Simulation summary

Compound & Symmetry & System & Method & Remark & Energy of substitution [eV] \\
\hline
triclinic Cd4 Hg3 Se1 Te6 & P1 & Sb dopant on a Te site (site 3 of 6), on 1 of 12 sublattice sites & N12 & doubtful: it includes the strain energy of another functional's geometry & 1.39 \\
orthorhombic F1 H2 K3 & Immm & O dopant on a F site, on 1 of 5 sublattice sites & r2SCAN+rVV10 & - & 4.12 \\
A15 Nb3Pt & Pm-3n & Sc substituting for Pt, 1 in 8 & r²SCAN & - & 2.23 \\
tetragonal Al2 P1 Sb1 & I$\bar{4}$2d & S dopant on a Sb site, on 1 of 10 sublattice sites & PET-OMat-S (machine-learned potential) & - & -0.91 \\
hexagonal Pt1 Sr1 Zn1 & P6$_3$/mmc & Ga dopant on a Zn site, on 1 of 8 sublattice sites & PBEsol & doubtful & -0.44 \\
tetragonal Cu2 Ge1 Te4 Zn1 & I$\bar{4}$2m & Pt dopant on a Zn site, on 1 of 4 sublattice sites & PBEsol & doubtful & 0.75 \\
monoclinic Ag1 Ga1 Sr2 & P2$_1$/m & Na dopant on a Sr site (next to 4 Ag and 3 Ga), on 1 of 16 sublattice sites & PET-OMAD-S (machine-learned potential) & - & 0.69 \\
cubic double perovskite Sr$_2$AlNbO$_6$ & - & Ge dopant on an Al site, on 1 of 4 sublattice sites & MACE-MPA-0+D3(BJ) (machine-learned potential) & - & 4.22 \\
Cr23C6-type Fe$_{23}$B$_6$ & - & C dopant on a B site, on 1 of 6 sublattice sites & PBEsol & - & 0.80 \\
Sr2AgGa4Ge3 & C222 & Si substituting for Ga (site 2 of 3), 1 in 12 & optB88-vdW & doubtful: it includes the strain energy of another functional's geometry & 0.73 \\
HfZr3N4 & P4/mmm & P substituting for N (next to 6 Zr), 1 in 16 & PBEsol & - & 3.44 \\
In3GaAs4 & Amm2 & B substituting for Ga, 1 in 4 & PET-OMat-S (machine-learned potential) & - & 2.01 \\
tetragonal Al3 N8 Sc5 & P$\bar{4}$ & C dopant on a N site (next to 2 Al and 2 Sc), on 1 of 16 sublattice sites & PBEsol & - & 4.45 \\
L21 Co$_2$FeAl & - & Ti dopant on an Al site, on 1 of 8 sublattice sites & MACE-MPA-0 (machine-learned potential) & - & 0.53 \\
laitakarite (Bi$_4$Se$_3$) & - & Be dopant on a Bi site (3-fold site), on 1 of 16 sublattice sites & r2SCAN+D3(BJ) & - & 2.08 \\
YCuSe2 & P21/c & Sr substituting for Y, 1 in 8 & PBEsol & - & 1.07 \\
tetragonal In3 O4 & I4$_1$/amd & Zn dopant on an In site (4-fold site), on 1 of 12 sublattice sites & BEEF-vdW & doubtful: it includes the strain energy of another functional's geometry & -0.68 \\
Ti2InN & R3m & C substituting for N, 1 in 7 & SevenNet-0 (machine-learned potential) & - & 1.46 \\
Zr2S & P63/mmc & Hf substituting for Zr, 1 in 16 & r²SCAN & - & 0.11 \\
NbS$_3$-I & - & Ge dopant on a S site (site 4 of 6), on 1 of 24 sublattice sites & HSE06 & doubtful: it includes the strain energy of another functional's geometry & 2.55 \\
Mg2C3 & C2/m & Li substituting for Mg, 1 in 24 & r2SCAN+D3(BJ)-ATM & - & 0.81 \\
Ta3W5 & Im-3m & Zr substituting for Ta, 1 in 12 & PBEsol & - & 0.83 \\
tetragonal Sn4 Ta1 Ti1 & I4/mcm & Nb dopant on a Ti site, on 1 of 4 sublattice sites & r2SCAN+SOC & doubtful: it includes the strain energy of another functional's geometry & 0.52 \\
hexagonal Hf5 Sn3 & P6$_3$/mcm & Sc dopant on a Hf site (8-fold site), on 1 of 20 sublattice sites & HSE06 & - & -0.32 \\